formula  symmetry  system  functional  remark  result
SrBeSbH  P3m1, No. 156  uniaxial strain ε = +1.5% along [0001]  r2SCAN  -  energy relative to the unstrained cell 1.000 meV/atom; uniaxial stress, positive in tension 1.123 GPa
3R β-CuCNS  R3m, No. 160  uniaxial strain ε = +1% along [11$\bar{2}$0]  r2SCAN  -  energy relative to the unstrained cell 0.199 meV/atom; uniaxial stress, positive in tension 0.373 GPa
wurtzite zinc telluride  -  +2.4% shear deformation between [11$\bar{2}$0] and [0001]  WC  -  energy relative to the unstrained cell 0.980 meV/atom; shear stress 0.461 GPa
alpha-germanium telluride  R3m, No. 160  +3% axial strain along [11$\bar{2}$0] at fixed cross-section  MS0  doubtful: this method may have relaxed the cell to another structure than the given one  energy relative to the unstrained cell 13.96 meV/atom; uniaxial stress, positive in tension 2.923 GPa
cubic Sr2Si  Fm-3m  +1.6% biaxial strain in the (001) plane  CHGNet 0.3.0 (machine-learned potential)  -  energy relative to the unstrained cell 3.475 meV/atom; mean in-plane stress, positive in tension 0.926 GPa
CoSn2  I4/mcm  +2.4% uniaxial strain along [100]  PET-OMat-S (machine-learned potential)  -  energy relative to the unstrained cell 5.240 meV/atom; uniaxial stress, positive in tension 3.680 GPa
2H-tungsten diselenide  -  uniaxial strain ε = -3% along [0001]  r2SCAN+D3(BJ)  -  energy relative to the unstrained cell 3.797 meV/atom; uniaxial stress, positive in tension -2.044 GPa
SrMg$_{2}$N$_{2}$  P$\bar{3}$m1, No. 164  +2% (0001) biaxial strain, out-of-plane dimension fixed  PBEsol  -  energy relative to the unstrained cell 8.144 meV/atom; mean in-plane stress, positive in tension 4.468 GPa
B$_{3}$As$_{2}$Sb  I$\bar{4}$m2, No. 119  +6.75% shear deformation between [001] and [110]  r2SCAN  -  energy relative to the unstrained cell 28.90 meV/atom; shear stress 9.069 GPa
TiCu$_{2}$Al  Fm$\bar{3}$m, No. 225  +1.6% (001) biaxial strain, out-of-plane dimension fixed  EAM (force field)  -  energy relative to the unstrained cell 2.582 meV/atom; mean in-plane stress, positive in tension 1.765 GPa
ScInS2  P63/mmc  -3% biaxial strain in the (0001) plane  r2SCAN+rVV10  -  energy relative to the unstrained cell 15.59 meV/atom; mean in-plane stress, positive in tension -3.805 GPa
wurtzite magnesium telluride  P6$_{3}$mc, No. 186  +1.5% shear deformation between [11$\bar{2}$0] and [0001]  PBEsol  -  energy relative to the unstrained cell 0.232 meV/atom; shear stress 0.148 GPa
Ba$_{2}$AgAuO$_{4}$  C2/m, No. 12  +2.25% shear deformation between [100] and [001]  PBEsol  -  energy relative to the unstrained cell 0.956 meV/atom; shear stress 0.779 GPa
beta-silicon nitride  -  uniaxial strain ε = -2.25% along [11$\bar{2}$0]  LDA  -  energy relative to the unstrained cell 5.067 meV/atom; uniaxial stress, positive in tension -6.910 GPa
Y$_{2}$IrSi  Amm2, No. 38  uniaxial strain ε = -1% along [001]  PET-OMat-S (machine-learned potential)  -  energy relative to the unstrained cell 0.471 meV/atom; uniaxial stress, positive in tension -0.674 GPa
LiNbO3-type magnesium titanate  -  +2% (10$\bar{1}$0) biaxial strain, out-of-plane dimension fixed  r2SCAN  -  energy relative to the unstrained cell 9.646 meV/atom; mean in-plane stress, positive in tension 7.187 GPa
cubic BAs  F-43m  -3% uniaxial strain along [001]  PBEsol  -  energy relative to the unstrained cell 9.465 meV/atom; uniaxial stress, positive in tension -7.257 GPa
yuanjiangite (AuSn)  -  +1% axial strain along [11$\bar{2}$0] at fixed cross-section  PET-OMat-S (machine-learned potential)  -  energy relative to the unstrained cell 0.616 meV/atom; uniaxial stress, positive in tension 0.812 GPa
Ca$_{3}$N$_{2}$ (calcium nitride)  P$\bar{3}$m1, No. 164  under biaxial strain of -2.4% in the (10$\bar{1}$0) plane  PBEsol  -  energy relative to the unstrained cell 2.641 meV/atom; mean in-plane stress, positive in tension -0.980 GPa
α-SnS  Pnma  +2% biaxial strain in the (100) plane  PBEsol  doubtful: it relaxed to a cell whose proportions differ from the given one's by over 8%  energy relative to the unstrained cell 4.833 meV/atom; mean in-plane stress, positive in tension 1.574 GPa
SiC (silicon carbide)  P3m1, No. 156  uniaxial strain ε = +1.5% along [11$\bar{2}$0]  AM05  -  energy relative to the unstrained cell 3.247 meV/atom; uniaxial stress, positive in tension 6.718 GPa
NbRuIrCo  Pmmm, No. 47  under biaxial strain of -1.6% in the (001) plane  MACE-MPA-0 (machine-learned potential)  -  energy relative to the unstrained cell 10.05 meV/atom; mean in-plane stress, positive in tension -7.223 GPa
ordered MgSe$_{0.5}$Te$_{0.5}$  R$\bar{3}$m, No. 166  under biaxial strain of -2.4% in the (0001) plane  PET-OMAD-S (machine-learned potential)  -  energy relative to the unstrained cell 8.902 meV/atom; mean in-plane stress, positive in tension -2.644 GPa
In$_{2}$GaP$_{3}$  P3m1, No. 156  under biaxial strain of -2.25% in the (0001) plane  vdW-DF2  -  energy relative to the unstrained cell 10.17 meV/atom; mean in-plane stress, positive in tension -2.810 GPa
Zn$_{3}$S$_{2}$Te  P3m1, No. 156  under biaxial strain of -1% in the (0001) plane  PET-MAD-S 1.6 (machine-learned potential)  -  energy relative to the unstrained cell 1.856 meV/atom; mean in-plane stress, positive in tension -1.343 GPa
In3AsS3  Cm  +1.5% uniaxial strain along [001]  r2SCAN+D4  -  energy relative to the unstrained cell 0.962 meV/atom; uniaxial stress, positive in tension 0.742 GPa
CsCaP  P4/nmm, No. 129  +1% (001) biaxial strain, out-of-plane dimension fixed  optB88-vdW  -  energy relative to the unstrained cell 1.365 meV/atom; mean in-plane stress, positive in tension 0.612 GPa
InAl2P2Sb  Cm  -1.2% uniaxial strain along [100]  r2SCAN  -  energy relative to the unstrained cell 1.369 meV/atom; uniaxial stress, positive in tension -1.471 GPa
ZrSe$_{3}$ (zirconium triselenide)  P2$_{1}$/m, No. 11  uniaxial strain ε = -2% along [010]  optPBE-vdW  -  energy relative to the unstrained cell 3.669 meV/atom; uniaxial stress, positive in tension -2.330 GPa
rhombohedral LiIrSe2  R-3m  ε_biax = +1.5% in the (11-20) plane  PBEsol  -  energy relative to the unstrained cell 2.724 meV/atom; mean in-plane stress, positive in tension 1.570 GPa
Zn$_{4}$SSe$_{2}$Te  I$\bar{4}$2m, No. 121  uniaxial strain ε = -1% along [001]  r2SCAN  -  energy relative to the unstrained cell 0.362 meV/atom; uniaxial stress, positive in tension -0.495 GPa
LiAg$_{2}$SbS$_{4}$  I$\bar{4}$, No. 82  uniaxial strain ε = -1% along [110]  r2SCAN  -  energy relative to the unstrained cell 0.319 meV/atom; uniaxial stress, positive in tension -0.450 GPa